First-principles data

r2SCAN+rVV10 predicts that C4H4BrCsN2O3 in P21/c has an elastic constant (C11) of 39.8 GPa, an elastic constant (C12) of 16.3 GPa, an elastic constant (C13) of 10.2 GPa, an elastic constant (C22) of 29.6 GPa, an elastic constant (C23) of 8.5 GPa and an elastic constant (C33) of 15.4 GPa.
DFT-r2SCAN predicts that Yb2Pd6In13 in C2/m has a mean Bader basin volume (Yb) of 17.2 Å³, a mean Bader basin volume (Pd) of 21.2 Å³ and a mean Bader basin volume (In) of 21.2 Å³.
DFT-r2SCAN predicts that MgIr2Sn in Fm-3m has an absorption of a small sphere in water (400 to 700 nm) of 15 μm²/μm³ and an absorption of a small sphere in water (700 to 1350 nm) of 6.3 μm²/μm³.
r2SCAN+rVV10 gives KLiZrTe3 in P21/m a quadrupole coupling size (Li) of 0.020 MHz, a highest NQR line (Li) of 0.010 MHz, a field gradient Vzz (Zr) of -3.19 ×10²¹ V/m², a field gradient's asymmetry (Zr) of 0.11, a quadrupole coupling size (Zr) of 13.6 MHz and a highest NQR line (Zr) of 4.06 MHz.
DFT-r2SCAN gives LiScUS4 in Imma a nearest neighbours (Li–S) of 2.51 Å, a nearest neighbours (Sc–S) of 2.60 Å and a nearest neighbours (U–S) of 2.69 Å.
DFT-r2SCAN predicts that Hf4AuInC2 in P-6m2 has an interband ε2 (3 eV) of 12 and an interband ε2 (5 eV) of 9.1.
DFT-r2SCAN gives NiAl2S4 in Imma a bulk over shear modulus of 2.41, a longitudinal sound speed of 6.61 km/s, a transverse sound speed of 3.41 km/s, a mean sound speed of 3.82 km/s, a Debye temperature of 439 K and a minimum lattice thermal conductivity of 1.1 W/(m K).
DFT-r2SCAN predicts that Fe3Pt in Fm-3m has an absorption of a small sphere in water (400 to 700 nm) of 18 μm²/μm³ and an absorption of a small sphere in water (700 to 1350 nm) of 4.1 μm²/μm³.